First-principles data

HSE06 ΔSCF on r2SCAN+rVV10 geometries run on hydroxylated (-111) surface of monoclinic ZrO2 (2.3 terminal OH/nm², 2.3 bridging OH/nm², 2.3 H2O/nm²), surface O atom (bonded to H and Zr, and to In of the adsorbate; accepting an H bond from O; 0.3 Å below the adsorbate-free surface's top heavy atom) beside the adsorbed product of the step O-H* + InMe3 → O-InMe2* + CH4, adsorption density 0.75 nm⁻² (remark: its lab check passed, but had no case like this; the product may have lower forms) finished: O 1s BE (vs. E_vac of the adsorbate-free surface, one-point calibration to experiment) = 536.29 eV, ΔEB(O 1s) relative to the substrate line = 1.79 eV
PBEsol ΔSCF on r2SCAN+rVV10 geometries run on hydroxylated monoclinic HfO2(-111), with 2.3 terminal OH, 2.3 bridging OH and 2.3 H2O per nm², surface O atom (bonded to O and 3 Hf; 2.5 Å below the adsorbate-free surface's top heavy atom; one of 2 alike) beside reacted XeF2 (split into Xe (with no bond to the surface) and 2 × F (on Hf)), coverage 0.76 per nm² (remark: its lab check passed, but had no case like this; other products may be lower; less sure, as electrons probably drifted into a level that the hole pulls down) finished: O 1s BE (vs. E_vac of the adsorbate-free surface, one-point calibration to experiment) = 537.16 eV, ΔEB(O 1s) relative to the substrate line = 2.27 eV
r2SCAN ΔSCF on r2SCAN+rVV10 geometries run on α-quartz SiO2(0001) with 9.7 geminal silanols per nm², O atom (in a molecule with no bond to the surface; bonded to H and C; accepting an H bond from O, donating an H bond to O) of intact adsorbed iPrOH, coverage 0.70 per nm² (remark: its lab check passed, but had no case like this) finished: O 1s BE (vs. E_vac of the adsorbate-free surface, one-point calibration to experiment) = 538.21 eV, ΔEB(O 1s) relative to the substrate line = 0.21 eV, initial-state component of the O 1s binding energy shift with respect to the substrate line = -0.12 eV, O 1s XPS shift due to final-state effects, measured from the substrate's own peak = 0.33 eV
PBEsol ΔSCF on r2SCAN+rVV10 geometries run on OH-terminated α-Al2O3(1-102) with terminal and bridging OH densities of 4.1 and 4.1 nm⁻², respectively, surface O atom (bonded to 2 H and Al; donating an H bond to F, donating an H bond to O; 0.1 Å above the adsorbate-free surface's top heavy atom) beside reacted HF (split into F (on Al) and H (on O)), adsorption density 0.82 nm⁻² (remark: its lab check passed, but had no case like this; other products may be lower) finished: O 1s BE (vs. E_vac of the adsorbate-free surface, one-point calibration to experiment) = 538.32 eV, ΔEB(O 1s) relative to the substrate line = 2.46 eV
r2SCAN ΔSCF on r2SCAN+rVV10 geometries run on hydroxylated wurtzite ZnO(10-10), with 3.0 terminal OH, 3.0 bridging OH and 3.0 H2O per nm², surface O atom (bonded to H and Zn, and to Mg of the adsorbate; 0.1 Å above the adsorbate-free surface's top heavy atom) beside the adsorbed product of the step O-H* + MgCp2 → O-Mg(C5H5)* + CpH, coverage 0.75 per nm² (remark: its lab check passed, but had no case like this; the product may have lower forms) finished: O 1s BE (vs. E_vac of the adsorbate-free surface, one-point calibration to experiment) = 536.04 eV, ΔEB(O 1s) relative to the substrate line = 1.08 eV, initial-state component of the O 1s binding energy shift with respect to the substrate line = -0.45 eV, O 1s XPS shift due to final-state effects, measured from the substrate's own peak = 1.53 eV